{"formula": "tricopper nitride", "sg": "Pm-3m, cubic", "case": "Co_Cu defect, 1 in 24", "xc": "r2SCAN+rVV10", "calculated gap between filled and empty levels [eV]": 0.048}
{"formula": "MgZnIn4O8", "sg": "R3m", "case": "neutral O vacancy (next to 2 In, 1 Mg and 1 Zn), 28-atom cell", "xc": "r2SCANh", "calculated gap between filled and empty levels [eV]": 1.057}
{"formula": "alpha-PbO2-type germanium(IV) oxide", "case": "vanadium at the germanium position, 1 in 8", "xc": "LDA+U+SOC", "calculated gap between filled and empty levels [eV]": 1.436}
{"formula": "AlAs3Ga5P3", "sg": "P3m1, trigonal", "case": "V_As^0 defect (site 1 of 3), 36-atom cell", "xc": "DFT-HSE06", "calculated gap between filled and empty levels [eV]": 0.000, "largest spin moment on one atom [μB]": 0.127}
{"formula": "ordered Cd0.8Zn0.2S0.8Te0.2", "sg": "Cm, monoclinic", "xc": "DFT-PBEsol", "calculated gap between filled and empty levels [eV]": 0.000}
{"formula": "C2CoLa", "sg": "P4_1, tetragonal", "case": "Al_Co defect, 12.5% Al", "xc": "DFT-HSE06", "calculated gap between filled and empty levels [eV]": 0.000}
{"formula": "As5In6Sb", "sg": "C2, monoclinic", "xc": "DFT-PBEsol", "calculated gap between filled and empty levels [eV]": 0.015}
{"formula": "CdO6SnZn3", "sg": "R3m, rhombohedral", "case": "Cd_Zn^0 defect (site 3 of 3), 33-atom cell", "xc": "AM05", "calculated gap between filled and empty levels [eV]": 0.000}